## tetragonal Pd-Ni-Al compound PdNi₂Al (P4/mmm), -1.5% uniaxial strain along [001]
rSCAN results
net magnetic moment μ: 0.20 μ_B/atom

## tetragonal Y₂Sc₂Ge₂N (I4/mmm)
BEEF-vdW results
average DOS within approximately ±0.2 eV of the Fermi level: 0.846 states/eV per atom

## orthorhombic Ca₂Co₄Si₂GeSb (Amm2)
HSE06 hybrid DFT results
calculated band-gap energy: 0.00 eV

## orthorhombic Ba-Pt-Cd-Sn compound BaPtCdSn₂ (Imm2)
r2SCAN meta-GGA results
average volume per atom: 26.9 Å³ per atom

## Si3GeSn2 (P3m1)
GAM results
ΔEf: 0.16 eV/atom

## cubic BeSiB (F4̄3m)
GGA-PBEsol results
calculated band-gap energy: 0.00 eV

## monoclinic Mg₂Zn₄TeSSe₄ (C2/m)
r2SCAN meta-GGA results
mean distance between the zinc site and the 6 closest atoms: 2.696 Å

## tetragonal CaPbTi₂O₆ (calcium lead titanium oxide) (P4mm)
HSE06 hybrid DFT results
remark: doubtful: it relaxed to a cell whose proportions differ from the given one's by over 8%
calculated band-gap energy: 3.37 eV

## tetragonal Ca-La-Ru compound CaLa₂Ru (P4/mmm)
LAK results
average DOS within approximately ±0.2 eV of the Fermi level: 0.861 states/eV per atom

## rhombohedral Ba-Rh-Cd compound BaRh₂Cd (R3̄m)
PBEsol+DMFT results
calculated band-gap energy: 0.00 eV

## tetragonal CsMg₄P₃ (cesium magnesium phosphide) (P4/mmm), on the lattice of CsMg4As3
LDA (VWN) results
calculated band-gap energy: 1.37 eV

## rhombohedral NaNO₃ (R3̄c), on the lattice of AgNO3
TASK results
calculated Eg (direct): 4.473 eV

## orthorhombic Ti-Rh compound TiRh₅ (Cmmm), at 5 GPa
PET-MAD-S 1.6 (machine-learned potential) results
average volume per atom: 13.7 Å³ per atom

## hexagonal V-Zn compound VZn₃ (P6₃/mmc)
PBEsol+DMFT results
long-time d-shell moment in the paramagnet (maximum over sites): 2.049 μ_B
max. d-shell μ_inst: 2.807 μ_B

## FeTe (P63/mmc)
PET-OMat-S (machine-learned potential) results
highest zone-center phonon frequency of the computed cell: 193.0 1/cm

## tetragonal Sc₂MnAuC (scandium manganese gold carbide) (P4/mmm), at 4 GPa
r2SCAN meta-GGA results
remark: not the ground state
unit-cell parameter a: 4.488 Å
lattice parameter c: 3.885 Å
density ρ: 7.509 g/cm³
mean distance to the closest neighbouring atom: 2.268 Å
smallest first-neighbour distance of carbon: 1.943 Å
maximum distance from C to its first-shell neighbors: 1.943 Å

## Sb3AlAs4 (P3m1)
r2SCAN meta-GGA results
remark: doubtful: it relaxed to a cell whose proportions differ from the given one's by over 8%
average electron effective mass: 0.42 m₀

## rhombohedral Ca-Au-Al compound CaAu₂Al (R3̄m)
GGA-PBEsol results
electron-phonon resistivity at 300 K: 11.3 uOhm cm

## alpha-Sn (Fd-3m), +0.5% biaxial strain in the (110) plane
LAK results
average DOS within approximately ±0.2 eV of the Fermi level: 0.039 states/eV per atom
total energy per atom referenced to zero strain: 0.466 meV atom⁻¹
half-trace of the in-plane stress tensor (compression negative): 0.378 GPa

## rhombohedral ordered Mg₀.₂Cd₀.₈Te (R3m)
GGA-PBEsol results
Debye temperature from elastic constants: 163.3 K

## 1T-NbSe₂, -0.75% uniaxial strain along [1-100]
HSE06+D3(BJ) results
lowest Γ-point phonon frequency excluding acoustic modes (imaginary reported as negative): 160.5 1/cm

## tetragonal Fe-Ir-Rh compound FeIr₂Rh (I4̄m2)
PET-OMat-S (machine-learned potential) results
stiffness matrix element C44: 233.1 GPa
VRH Poisson's ratio: 0.168
isotropic aggregate VP: 5.168 km/s
aggregate shear-wave velocity VS: 3.264 km/s
Debye temperature from elastic constants: 450.3 K

## tetragonal ordered Cs₀.₅K₀.₅CaP (P4mm)
r2SCAN meta-GGA results
ΔEf: -0.96 eV/atom

## orthorhombic Co₂N (cobalt nitride) (Pnnm)
PBEsol+DMFT results
long-time d-shell moment in the paramagnet (maximum over sites): 0.305 μ_B
max. d-shell μ_inst: 1.548 μ_B
mass enhancement m*/m: 1.658